{"compound": "gas-phase ion-pair formation e⁻ + AlH(nPr) → AlH⁻ + nPr⁺ (rearranged) + e⁻", "method": "B2GP-PLYP-D3(BJ)//ωB97X-D3(BJ)", "remark": "not checked against measurements", "thermochemical threshold energy at 0 K [eV]": 8.83}
{"compound": "dissociative attachment process e + FeOBr2 → Br⁻ + FeOBr in the gas phase", "method": "CCSD(T)//ωB97X-D3(BJ)", "remark": "not checked against measurements; some of this molecule's thresholds have a large triples correction", "thermochemical threshold energy at 0 K [eV]": -1.53}
{"compound": "the gas-phase ion-pair formation e⁻ + HfCl3(NSi2H6) → HfCl2(NSi2H6)⁺ (rearranged) + Cl⁻ + e⁻", "method": "PBE0-D3(BJ)//ωB97X-D3(BJ)", "remark": "not checked against measurements", "thermochemical threshold energy at 0 K [eV]": 7.97}
{"compound": "polar dissociation of an isolated NbOCl2 molecule to NbOCl⁺ and Cl⁻ by electron impact", "method": "r2SCAN-D4//ωB97X-D3(BJ)", "remark": "not checked against measurements", "thermochemical threshold energy at 0 K [eV]": 9.22}
{"compound": "the gas-phase dissociative ionization e⁻ + Si(iBu)F3 → SiF3 + iBu⁺ (rearranged) + 2 e⁻", "method": "PBE0-D3(BJ)//ωB97X-D3(BJ)", "remark": "not checked against measurements", "thermochemical threshold energy at 0 K [eV]": 10.49}
{"compound": "gas-phase dissociative ionization e⁻ + RhCp(CO)(PMe3) → RhCp(PMe3)⁺ + CO + 2 e⁻", "method": "B2GP-PLYP-D3(BJ)//ωB97X-D3(BJ)", "remark": "not checked against measurements", "thermochemical threshold energy at 0 K [eV]": 8.59}
{"compound": "dissociative ionization of gaseous CoI3 into CoI2 + I⁺ + 2 e⁻ by electron impact", "method": "B2GP-PLYP-D3(BJ)//ωB97X-D3(BJ)", "remark": "not checked against measurements; includes a large, rough spin-orbit shift", "thermochemical threshold energy at 0 K [eV]": 11.31}
{"compound": "Ir⁻ + Br channel of DEA to gaseous IrBr", "method": "ωB97M-V//ωB97X-D3(BJ)", "remark": "not checked against measurements", "thermochemical threshold energy at 0 K [eV]": 1.65}
{"compound": "polar dissociation of an isolated AlCl2(PH3) molecule to AlCl(PH3)⁺ and Cl⁻ by electron impact", "method": "r2SCAN-D4//ωB97X-D3(BJ)", "remark": "not checked against measurements", "thermochemical threshold energy at 0 K [eV]": 7.50}
{"compound": "gas-phase dissociative electron attachment e⁻ + BCl(OiPr) → BCl + OiPr⁻", "method": "r2SCAN-D4//ωB97X-D3(BJ)", "remark": "not checked against measurements", "thermochemical threshold energy at 0 K [eV]": 2.76}
{"compound": "gas-phase ion-pair formation e⁻ + SnMe2I → SnMeI⁺ + CH3⁻ + e⁻", "method": "r2SCAN-D4//ωB97X-D3(BJ)", "remark": "not checked against measurements", "thermochemical threshold energy at 0 K [eV]": 9.56}
{"compound": "gas-phase dissociative ionization e⁻ + Zn(dmae) → Zn + dmae⁺ (rearranged) + 2 e⁻", "system": "dmae: 2-dimethylaminoethoxo", "method": "B2GP-PLYP-D3(BJ)//ωB97X-D3(BJ)", "remark": "not checked against measurements", "thermochemical threshold energy at 0 K [eV]": 6.54}
{"compound": "I-loss channel forming PH2⁻ in DEA to gaseous PH2I", "method": "CCSD(T)//ωB97X-D3(BJ)", "remark": "not checked against measurements", "thermochemical threshold energy at 0 K [eV]": 0.84}
{"compound": "gas-phase ion-pair formation e⁻ + MeNHNH2 → CH3NHNH⁺ + H⁻ + e⁻", "system": "parent molecule: methylhydrazine", "method": "B2GP-PLYP-D3(BJ)//ωB97X-D3(BJ)", "remark": "not checked against measurements", "thermochemical threshold energy at 0 K [eV]": 9.80}
{"compound": "O-loss channel forming PF3⁻ in DEA to gaseous POF3", "method": "r2SCAN-D4//ωB97X-D3(BJ)", "remark": "not checked against measurements", "thermochemical threshold energy at 0 K [eV]": 5.85}
{"compound": "dissociative attachment process e + RuH2Cl → H⁻ + RuHCl in the gas phase", "method": "ωB97M-V//ωB97X-D3(BJ)", "remark": "not checked against measurements; a species has a lower, rearranged form; a ground state's spin is unsure", "thermochemical threshold energy at 0 K [eV]": 1.80}
{"compound": "dissociative ionization of gaseous GaCl2(OH) into GaCl(OH) + Cl⁺ + 2 e⁻ by electron impact", "method": "r2SCAN-D4//ωB97X-D3(BJ)", "remark": "not checked against measurements", "thermochemical threshold energy at 0 K [eV]": 17.16}
{"compound": "F-loss channel forming InCl2⁻ in DEA to gaseous InFCl2", "method": "PBE0-D3(BJ)//ωB97X-D3(BJ)", "remark": "not checked against measurements", "thermochemical threshold energy at 0 K [eV]": 1.09}
{"compound": "the gas-phase dissociative electron attachment e⁻ + RuClBr → RuCl⁻ + Br", "method": "ωB97M-V//ωB97X-D3(BJ)", "remark": "not checked against measurements", "thermochemical threshold energy at 0 K [eV]": 1.94}
{"compound": "gas-phase electron–GaCl(NH3) collision process yielding the Ga(NH3)⁺ fragment ion, a neutral Cl atom and 2 free electrons", "method": "PBE0-D3(BJ)//ωB97X-D3(BJ)", "remark": "not checked against measurements", "thermochemical threshold energy at 0 K [eV]": 9.76}
{"compound": "gas-phase ion-pair formation e⁻ + GaBr3(NHMe2) → GaBr2(NHMe2)⁺ + Br⁻ + e⁻", "method": "ωB97M-V//ωB97X-D3(BJ)", "remark": "not checked against measurements", "thermochemical threshold energy at 0 K [eV]": 6.86}
{"compound": "gas-phase dissociative electron attachment e⁻ + ZnMe(iBu) → ZnMe + iBu⁻", "method": "ωB97M-V//ωB97X-D3(BJ)", "remark": "not checked against measurements", "thermochemical threshold energy at 0 K [eV]": 2.94}
{"compound": "the gas-phase dissociative electron attachment e⁻ + ZrH3(SH) → ZrH2(SH)⁻ (rearranged) + H", "method": "r2SCAN-D4//ωB97X-D3(BJ)", "remark": "not checked against measurements", "thermochemical threshold energy at 0 K [eV]": -0.17}
{"compound": "dissociative attachment process e + BiF3 → F⁻ + BiF2 in the gas phase", "method": "CCSD(T)//ωB97X-D3(BJ)", "remark": "not checked against measurements", "thermochemical threshold energy at 0 K [eV]": 1.12}